compound  system  method  theoretical E_gap [eV]
Sr-Pt-Zn compound SrPtZn  thin film exposing the (10-10) face, thickness t ≈ 12 Å (ordered-cell indices), Ca substitution at the outermost Sr sites  HSE06  0.00